Simulation summary

r²SCAN gives Pb3BiTe5 (P3m1) a V/N of 35.3 Å3/atom.

r²SCAN gives Ba2YTaO6 (barium yttrium tantalate) (I4/m) a V/N of 15.1 Å3/atom.

GGA-PBEsol gives ThCr2Si2-type SmIr2Si2 a formation energy of -1.11 eV/atom.

r²SCAN predicts that CaNdNi2 (Pmma) has a V/N of 21.5 Å3/atom.

r2SCAN+rVV10 predicts that TaOF3 (Immm) (no spin) has a V/N of 12.6 Å3/atom.

GGA-PBE gives the (001) surface of γ-TiAl (P4/mmm) a surface energy γ of 2.14 J/m^2.

r2SCAN+rVV10 gives Pd5Au2Bi (I4/mmm) a V/N of 16.5 Å3/atom.

r2SCAN+rVV10 gives RbBi2Br7 (P-1) a V/N of 35.0 Å3/atom.

r2SCAN+rVV10 gives Ba2NbO4 (I4/mmm) (spin polarization neglected) a ρ of 6.43 g/cm3, a cohesive energy of 6.32 eV/atom and a density of states at the Fermi level of 0.383 per eV per atom.

r²SCAN gives Li2Pd(11-20) surface (P6/mmm) a work function of 3.39 eV.

VASP (PBEsol with hybrid band edges) gives silicon containing 10^19.45 boron atoms per cm³ and grown at 1200 °C (remark: in holes, at the solubility limit) a log10 of the doping limit per cubic centimeter of 19.95.

VASP (PBEsol) predicts that silicon containing 10^20.5 gallium atoms per cm³ and grown at 1200 °C (remark: in holes, at the solubility limit) has a log10 of the doping limit per cubic centimeter of 20.35.

r²SCAN predicts that the (311) surface of ThAu4Pb (F-43m) has a surface energy γ of 0.78 J/m^2.

B3LYP-D3(BJ) energies with OrbMol vibrations in transition-state theory and a hole-coating simulation gives SiH3(N(CC(F)(F)F)CC(F)(F)F) at 200 °C a log10 of the fractional coverage of the slower surface of -0.86.

r²SCAN predicts that Y2Co2I (P-6m2) (remark: the magnetic order is undecided) has an energetic preference for ferromagnetism over the lowest-lying alternative ordering of 2 meV per magnetic atom.

RPBE predicts that the (100) surface of LaNiGaGe2 (I4mm) has an activation barrier Ea for dissociating gaseous H2 on the surface, calculated with the RPBE functional of 0.26 eV and an E_ads(dissociated H2, adjacent fragments, RPBE) of -0.09 eV.

r²SCAN gives Rb5GdO4 (I-4m2) (remark: the magnetic order is undecided) a magnetic moment of 0.70 Bohr magnetons per atom.

r2SCAN+rVV10 gives orthorhombic cesium lead trichloride (Pnma) a formation energy of -1.83 eV/atom.

r²SCAN gives Ca2BiI (R-3m) a magnetic moment of 0.00 Bohr magnetons per atom.

r2SCAN broken-symmetry total energies predicts that 3C-SiC:NV⁻ (2.5% C-13, 2.5% Si-29) at an applied strain of (+0.8, +0.8, 0)% has an ES − ET of 0.19 eV.

HSE gives defect chalcopyrite HgAl2Se4 (I-4) a calculated band gap of 2.42 eV.

optB86b-vdW predicts that a (001)-oriented surface of BiBr3 (bismuth tribromide) (C2/m) has an ionization energy of 7.20 eV.

Our DFT code (r2SCAN) predicts that germanium–silicon with 10% silicon content, grown at 900 °C and doped with gallium to 10^20.6 atoms/cm³ has a decimal logarithm of the solubility in atoms per cubic centimetre of 20.92.

r²SCAN gives CaLa3AlSi5 (Amm2) a magnetic moment of 0.00 Bohr magnetons per atom.

r²SCAN gives the (001) surface of AcOsSi (P4/nmm) a work function of 2.25 eV.

HSE06, with the vacuum from r2SCAN+rVV10 predicts that CuBe2AlTe4(110) surface (I-42m) has an IP (HSE06) of 5.41 eV and an electron affinity χ of the lowest-energy surface calculated with HSE06 of 3.15 eV.

PET-MAD gives BaNi2Zn(0001) surface (R-3m) a transition-state energy for NH3 dissociation (MLIP energies and geometries) of -0.14 eV, a non-dissociative NH3 adsorption energy for structures optimised and evaluated with a machine-learning interatomic potential of -0.78 eV and a NH3 dissociation final-state energy EFS (adjacent fragments, ML potential energies and geometries) of -1.48 eV.

VASP (PBE+U) gives Ag(100)|MgO|MnO|MnO at −0.5% strain a surface work function of 2.90 eV, an E_order of 78.2 meV and a separation work of 0.410 J/m^2.

VASP (PBEsol) predicts that 4H-SiC with aluminum doping of 10^18.82 cm⁻³ for a growth temperature of 1600 °C and an anion share of 1 has a base-10 logarithm of the hole concentration per cm³ of 18.09, an acceptor ionisation energy of 0.160 eV, a log10 of the compensating charge density in e/cm³ of 12.74 and a chemical potential excess over saturation of -0.867 eV.

r²SCAN predicts that Rb2Pd2Pt(0001) surface (R-3m) has a surface energy γ of 0.08 J/m^2.

BEEF-vdW gives ordered Mg0.75Zn0.25Te (P-43m) a ρ of 3.76 g/cm3.

r2SCAN+rVV10 predicts that LiAsClF5 (P1) has a hole effective mass in the heaviest direction of 47.26 m_0, a vertical energy spacing from the valence band edge to the next band below of 0.13 eV, a smallest vertical gap to the next band up among states near the conduction band edge of 3.91 eV and a minimum splitting between the top two valence bands near the VBM of 0.01 eV.